First-principles data

crystal	symmetry	system	functional	remark	result
Mg14MoGa	Amm2	neutral H interstitial, 32-atom cell	DFT (PBEsol)	-	DOS within ~0.4 eV of E_F 0.512 states/eV per atom
monoclinic Au3CuSn4	C2/m	-	PET-OMAD-S (machine-learned potential)	-	bulk modulus B 85 GPa
orthorhombic La2Ni2Ga3Al(100) slab	Cmmm	8.5 Å thick film	DFT (PBE)	-	DOS within ~0.2 eV of E_F 1.035 states/eV per atom
rhombohedral Cu6As2P3Br3	R3	neutral antisite Br on the As sublattice (site 2 of 2), calculated in a cell of 28 atoms	DFT (PBEsol)	-	calculated largest E_g near the Fermi energy 0.576 eV; calculated HOMO-LUMO energy gap ΔE_HL 0.000 eV
InAl2N3	Cm	C substituting for N (site 2 of 6), 1 in 18	r2SCAN+D3(BJ)	-	total spin moment per cell 1 Bohr magnetons; max. atomic spin moment m_s 0.342 Bohr magnetons
t-hafnium dioxide(101) slab	-	8.8 Å thick film	PBE0@PBE	-	ionization energy 8.35 eV
orthorhombic Sc4AlInN6	Cmmm	-	r2SCAN0	-	calculated band gap 2.56 eV
monoclinic ordered Sn0.5Si0.5O2	Pc	-	DFT (PBEsol)	without LO-TO splitting	maximum zone-center phonon frequency (no LO-TO splitting) 1037 1/cm